Computed values

[rev-vdW-DF2] monoclinic SSeW (space group Pm): ΔH_f = -0.75 eV per atom